With r2SCAN meta-GGA, we obtain for W₅B₂C₃ (space group P6̄m2) a density of 15.02 g/cm^3, an energy relative to competing phases of 218 meV per atom, an atomization energy per atom of 7.55 eV/atom and a total density of states (TDOS) at E_F of 0.35 per eV per atom.
Calculations on Ti₂VC₃ (space group Immm) with r2SCAN meta-GGA yield a ħω_p (minimum over directions) of 3.99 eV, a maximum plasma frequency over all directions of 4.95 eV, a Drude plasma frequency for E ∥ a of 4.87 eV, a ħω_p,b of 3.99 eV, a plasma frequency for light polarized along c of 4.95 eV and an RMS Fermi velocity v_F,rms of 4.84 10⁵ m/s.
Calculations on CsZr₈W₆₀Bi₈ (space group P4/mmm) with r2SCAN+rVV10 yield a weighted surface energy γ̄ (Wulff shape) of 0.55 J m⁻², an area fraction of the dominant facet family in the Wulff shape of 87 %, a Wulff shape flatness of 11.93, an elongation of the equilibrium crystal shape of 1 and a sphericity Ψ of the equilibrium particle shape of 0.40.
Calculations on Hf₂HS (space group P4/nmm) with r2SCAN+rVV10 yield an average volume per atom of 15.0 Å3/atom.
With r2SCAN meta-GGA, we obtain for Tl₄Pa₅O₁₅ (space group P4/mmm) a bulk modulus B of 141 GPa.
With r2SCAN+U, we obtain for Ra₃Mo₂O₉ (space group R3̄c) a net spin moment of 0.00 μ_B/atom.
With r2SCAN meta-GGA, we obtain for orthorhombic dysprosium aluminate(012) an E_surf of 1.87 J m⁻².
With the study of a defect (r2SCAN, against HSE06's band edges), we obtain for H in an interstitial position in Ga₃BO₆ (space group Pnma) a formation energy of the defect with the Fermi level at mid-gap, under growth conditions that favour it of -0.10 eV.
Calculations on NaNi₃₀Zn₂₀InGe₄(001) (space group C2/m) with RPBE yield a DFT-RPBE adsorption energy E_ad of molecularly adsorbed CO₂ of -0.11 eV.
Calculations on ThSiS₄ (space group I4₁/acd) with r2SCAN meta-GGA yield a density of 4.42 g/cm^3, an energy relative to competing phases of 11 meV per atom and an atomization energy per atom of 5.26 eV/atom.
Calculations on CsSmS2 (space group P63/mmc) with r2SCAN meta-GGA yield a high-frequency dielectric constant ε_∞ (r2SCAN) of 4.69.
Calculations on SrHf₁₂S₈ (space group P2/m) with r2SCAN meta-GGA yield a density of 9.41 g/cm^3, an energy relative to competing phases of 72 meV per atom, an atomization energy per atom of 6.17 eV/atom and a total density of states (TDOS) at E_F of 0.15 per eV per atom.